Relaxed structures from a DFT study of HCl adsorbed on Si-terminated NbSi2(10-12) precovered with 13.7 F per nm²

They can include metastable forms and reference structures, such as a clean host or a free molecule. Learned potentials proposed many of the starting structures, and made any amorphous part.

A slab (ClF21HNb27Si60), relaxed in rev-vdW-DF2 with the first 45 atoms held:
110
Lattice="14.3393 0 0 -4.658 10.7008 0 0 0 25" pbc="T T F"
Si 10.837 1.617 6
Si 6.56 2.243 6.037
Si -0.275 5.184 6
Si 9.787 5.81 6.037
Si 2.952 8.751 6
Si -1.325 9.377 6.037
Si 13.782 0.504 6.487
Si 2.67 4.071 6.487
Si 5.897 7.638 6.487
Nb 8.364 0.541 6.881
Si 4.105 1.081 6.863
Nb 11.592 4.108 6.881
Si 7.332 4.648 6.863
Nb 0.479 7.674 6.881
Si 10.559 8.215 6.863
Nb 0.284 2.986 7.313
Nb 3.511 6.553 7.313
Nb 6.738 10.12 7.313
Nb 1.702 0.082 7.744
Nb 4.929 3.648 7.744
Nb 8.156 7.215 7.744
Si 9.119 3.031 7.763
Si -1.993 6.598 7.763
Si 1.234 10.165 7.763
Si 12.238 1.901 8.138
Si 1.126 5.468 8.138
Si 4.353 9.035 8.138
Si 6.803 2.023 8.588
Si 2.526 2.649 8.626
Si 10.03 5.59 8.588
Si 5.753 6.216 8.626
Si -1.082 9.157 8.588
Si 8.981 9.783 8.626
Si 9.748 0.911 9.076
Si -1.364 4.478 9.076
Si 1.863 8.045 9.076
Nb 4.331 0.947 9.47
Si 0.071 1.487 9.451
Nb 7.558 4.514 9.47
Si 3.298 5.054 9.451
Nb 10.785 8.081 9.47
Si 6.525 8.621 9.451
Nb 10.589 3.393 9.901
Nb -0.523 6.96 9.901
Nb 2.704 10.526 9.901
Nb 11.993 0.452 10.233
Nb 4.102 7.575 10.246
Si 5.087 3.427 10.359
Nb 0.901 4.09 10.36
Si 8.298 7.006 10.387
Si -2.79 10.545 10.415
Si 8.223 2.304 10.699
Si 11.401 5.882 10.71
Si 0.307 9.419 10.695
Si 2.821 2.405 11.159
Si 12.889 3.046 11.243
Si 6.015 5.994 11.204
Si 1.755 6.62 11.164
Si 9.21 9.563 11.248
Si 4.97 10.196 11.22
Si 5.731 1.356 11.661
Si 8.953 4.922 11.662
Si -2.166 8.442 11.68
Nb 3.569 4.882 12.024
Si -0.851 5.501 12.045
Si 10.478 1.814 12.088
Nb 6.715 8.488 12.146
Si 2.456 9.023 12.092
Nb 0.273 1.31 12.179
Nb 6.58 3.775 12.442
Nb 3.435 0.203 12.474
Nb 9.832 7.332 12.471
Si 12.258 0.27 12.789
Nb 8.002 0.832 12.806
Nb 11.243 4.377 12.799
Si 4.4 7.787 12.787
Nb 0.111 7.941 12.823
Si 1.492 3.405 12.942
Si 8.924 3.148 13.387
Si 1.209 5.606 13.37
F 4.008 6.441 13.743
Si 1.016 10.282 13.662
Si 4.13 3.344 14.092
F 6.731 5.303 14.129
Si -2.559 6.546 14.073
Si 7.248 6.914 14.153
F 9.976 8.896 14.206
Si -3.786 10.482 14.195
F 3.643 1.738 14.252
F 9.41 0.149 14.423
F 12.58 3.605 14.375
F 8.864 6.558 14.408
Si 5.763 9.481 14.45
F -2.156 10.076 14.386
Si -0.7 2.276 14.487
F 5.739 3.015 14.467
F -1.216 7.479 14.528
F 9.778 3.888 14.642
F 6.648 0.542 14.66
F 0.95 9.002 14.781
F 4.592 8.585 15.208
F 12.634 1.426 15.413
F 3.666 3.936 15.503
F 0.309 2.915 15.572
F 11.319 6.314 15.604
F 0.595 0.106 15.741
F 6.836 7.162 15.684
F 6.695 9.855 15.687
H 2.954 7.282 16.252
Cl 1.961 6.496 16.531

A slab (ClF21HNb27Si60), relaxed in rev-vdW-DF2 with the first 45 atoms held:
110
Lattice="14.3393 0 0 -4.658 10.7008 0 0 0 25" pbc="T T F"
Si 10.837 1.617 6
Si 6.56 2.243 6.037
Si -0.275 5.184 6
Si 9.787 5.81 6.037
Si 2.952 8.751 6
Si -1.325 9.377 6.037
Si 13.782 0.504 6.487
Si 2.67 4.071 6.487
Si 5.897 7.638 6.487
Nb 8.364 0.541 6.881
Si 4.105 1.081 6.863
Nb 11.592 4.108 6.881
Si 7.332 4.648 6.863
Nb 0.479 7.674 6.881
Si 10.559 8.215 6.863
Nb 0.284 2.986 7.313
Nb 3.511 6.553 7.313
Nb 6.738 10.12 7.313
Nb 1.702 0.082 7.744
Nb 4.929 3.648 7.744
Nb 8.156 7.215 7.744
Si 9.119 3.031 7.763
Si -1.993 6.598 7.763
Si 1.234 10.165 7.763
Si 12.238 1.901 8.138
Si 1.126 5.468 8.138
Si 4.353 9.035 8.138
Si 6.803 2.023 8.588
Si 2.526 2.649 8.626
Si 10.03 5.59 8.588
Si 5.753 6.216 8.626
Si -1.082 9.157 8.588
Si 8.981 9.783 8.626
Si 9.748 0.911 9.076
Si -1.364 4.478 9.076
Si 1.863 8.045 9.076
Nb 4.331 0.947 9.47
Si 0.071 1.487 9.451
Nb 7.558 4.514 9.47
Si 3.298 5.054 9.451
Nb 10.785 8.081 9.47
Si 6.525 8.621 9.451
Nb 10.589 3.393 9.901
Nb -0.523 6.96 9.901
Nb 2.704 10.526 9.901
Nb 11.993 0.468 10.241
Nb 4.089 7.6 10.244
Si 5.108 3.4 10.327
Nb 0.911 4.055 10.302
Si 8.314 7.022 10.402
Si -2.813 10.533 10.39
Si 8.229 2.297 10.686
Si 11.457 5.879 10.725
Si 0.359 9.439 10.741
Si 1.751 6.61 11.133
Si 2.811 2.424 11.155
Si 12.874 3.045 11.246
Si 6.011 6.041 11.187
Si 9.211 9.566 11.261
Si 4.935 10.166 11.264
Si 5.7 1.33 11.647
Si 8.98 4.919 11.64
Si -2.132 8.404 11.67
Nb 3.59 4.898 12.014
Si 10.448 1.815 12.098
Si 2.53 8.977 12.096
Nb 0.287 1.349 12.246
Si -0.719 5.497 12.177
Nb 6.68 8.471 12.158
Nb 3.426 0.205 12.437
Nb 6.567 3.8 12.397
Nb 9.849 7.328 12.48
Si 12.265 0.217 12.788
Nb 7.942 0.838 12.812
Si 1.229 3.952 12.84
Nb 11.242 4.376 12.795
Si 4.321 7.349 12.789
Nb 0.181 7.993 12.849
Si 8.885 3.143 13.387
F 4.79 3.902 13.515
Si 2.728 2.265 13.703
Si 2.02 6.285 13.707
F 6.797 5.272 14.101
Si -2.489 6.559 14.067
Si 7.254 6.899 14.171
F 9.81 8.872 14.22
Si -3.889 10.434 14.214
F -2.312 9.874 14.314
F 9.261 0.069 14.422
F 12.424 3.563 14.429
F 8.882 6.543 14.392
Si 5.61 9.387 14.438
Si -0.783 2.289 14.52
Si 0.355 10.66 14.499
F 6.58 0.597 14.584
F 9.709 3.903 14.635
F -1.14 7.45 14.566
F 0.832 9.071 14.802
F 2.972 2.742 15.229
F 4.483 8.46 15.173
F 2.287 6.018 15.279
F 12.596 1.37 15.427
F 0.192 2.99 15.59
F 11.366 6.276 15.582
F 6.853 7.125 15.703
F 6.552 9.815 15.654
F 0.566 0.075 15.765
F 4.499 0.353 15.961
H 4.909 3.093 16.412
Cl 6.176 3.301 16.591

A slab (ClF21HNb27Si60), relaxed in rev-vdW-DF2 with the first 45 atoms held:
110
Lattice="14.3393 0 0 -4.658 10.7008 0 0 0 25" pbc="T T F"
Si 10.837 1.617 6
Si 6.56 2.243 6.037
Si -0.275 5.184 6
Si 9.787 5.81 6.037
Si 2.952 8.751 6
Si -1.325 9.377 6.037
Si 13.782 0.504 6.487
Si 2.67 4.071 6.487
Si 5.897 7.638 6.487
Nb 8.364 0.541 6.881
Si 4.105 1.081 6.863
Nb 11.592 4.108 6.881
Si 7.332 4.648 6.863
Nb 0.479 7.674 6.881
Si 10.559 8.215 6.863
Nb 0.284 2.986 7.313
Nb 3.511 6.553 7.313
Nb 6.738 10.12 7.313
Nb 1.702 0.082 7.744
Nb 4.929 3.648 7.744
Nb 8.156 7.215 7.744
Si 9.119 3.031 7.763
Si -1.993 6.598 7.763
Si 1.234 10.165 7.763
Si 12.238 1.901 8.138
Si 1.126 5.468 8.138
Si 4.353 9.035 8.138
Si 6.803 2.023 8.588
Si 2.526 2.649 8.626
Si 10.03 5.59 8.588
Si 5.753 6.216 8.626
Si -1.082 9.157 8.588
Si 8.981 9.783 8.626
Si 9.748 0.911 9.076
Si -1.364 4.478 9.076
Si 1.863 8.045 9.076
Nb 4.331 0.947 9.47
Si 0.071 1.487 9.451
Nb 7.558 4.514 9.47
Si 3.298 5.054 9.451
Nb 10.785 8.081 9.47
Si 6.525 8.621 9.451
Nb 10.589 3.393 9.901
Nb -0.523 6.96 9.901
Nb 2.704 10.526 9.901
Nb 11.994 0.468 10.242
Nb 4.089 7.599 10.244
Si 5.107 3.4 10.327
Nb 0.91 4.054 10.3
Si 8.314 7.023 10.401
Si -2.814 10.533 10.391
Si 8.229 2.298 10.688
Si 11.457 5.88 10.722
Si 0.359 9.44 10.74
Si 1.751 6.608 11.133
Si 2.809 2.424 11.158
Si 12.873 3.046 11.248
Si 6.011 6.039 11.19
Si 9.208 9.567 11.264
Si 4.936 10.165 11.262
Si 5.701 1.33 11.645
Si 8.977 4.918 11.636
Si -2.132 8.405 11.67
Nb 3.591 4.896 12.016
Si 10.445 1.815 12.104
Si 2.529 8.98 12.095
Nb 0.284 1.35 12.25
Si -0.718 5.494 12.177
Nb 6.678 8.464 12.16
Nb 3.425 0.206 12.437
Nb 6.567 3.802 12.396
Nb 9.85 7.329 12.476
Si 12.252 0.219 12.79
Nb 7.939 0.839 12.814
Si 1.228 3.952 12.837
Nb 11.238 4.382 12.793
Si 4.315 7.349 12.787
Nb 0.181 7.995 12.847
Si 8.885 3.146 13.395
F 4.796 3.894 13.519
Si 2.722 2.26 13.71
Si 2.02 6.288 13.706
F 6.793 5.258 14.137
Si -2.49 6.561 14.072
Si 7.254 6.89 14.174
F 9.808 8.868 14.217
Si -3.893 10.431 14.214
F -2.316 9.874 14.315
F 9.232 0.022 14.402
F 12.413 3.555 14.43
F 8.883 6.54 14.383
Si 5.605 9.362 14.435
Si -0.785 2.293 14.523
Si 0.348 10.676 14.509
F 6.567 0.635 14.594
F 9.732 3.961 14.598
F -1.135 7.449 14.564
F 0.841 9.086 14.791
F 2.945 2.735 15.227
F 4.502 8.425 15.192
F 2.276 6.026 15.279
F 12.598 1.38 15.455
F 0.184 3.002 15.591
F 11.357 6.304 15.588
F 6.875 7.135 15.71
F 6.535 9.833 15.652
F 0.554 0.068 15.765
F 4.498 0.353 15.973
H 10.656 1.293 16.774
Cl 9.525 1.843 17.085
